When orthorhombic CsAg₂TaTe₄ (cesium silver tantalum telluride) [Ama2] is calculated with HSE06, the calculated min. direct gap is 2.02 eV and the calculated SOC-corrected band gap is 1.89 eV.